DFT results

Formula & Space group & Case & Functional & Remark & Result \\
\hline
Al₂O₃ & R-3c, #167 & corundum structure, uniaxial tension along [10-1-1], all other stress components relaxed & DFT-r2SCAN & not checked against measurements & critical engineering strain εc at peak tensile stress 10 % \\
aqueous cleavage of the Si-O bond of Si(OH)-O at a bridgehead of the cage Si(OSiH2O)3SiH (a cluster model of SiO2) by HF2⁻ & - & with 3 extra explicit water molecules and 1 M etchant, via an associative route & ωB97M-V/C-PCM//B3LYP-D4 & this method missed its lab check & Gibbs free energy barrier at 25 °C (largest rise from the reactants or any preceding minimum) 43.1 kJ mol⁻¹; base-10 logarithm of the per-bond Eyring rate in s⁻¹ at 25 °C and an etchant concentration of 1 mol L⁻¹ 5.2 \\
a Si dangling bond (backed by two C and one N) near the interface of nitrided SiO2 on 4H-SiC(11-20) & - & 0.7 Å into the 4H-SiC from interface 2 & DFT-HSE06 & one site in one model & net magnetic moment (spin only) in charge state 0 1 μ_B; distance from the Si atom to its nearest bonded neighbor, N, in the 0 charge state 1.78 Å; IAO atomic charge of Si for the defect in charge state 0 0.86 e; Hirshfeld spin population of the most spin-polarized atom, Si, charge state 0 0.60 μ_B \\
one W atom on a free-standing trigonal-prismatic (1H) MoS₂ monolayer with two adjacent S top-bottom pairs missing & - & - & rev-vdW-DF2 on r²SCAN+rVV10 geometries & not checked against measurements; leaving the opening costs more & out-of-plane migration barrier through the layer from the landing site 1.71 eV; trans-sheet penetration energy barrier measured from the deepest adsorption or binding site 1.95 eV \\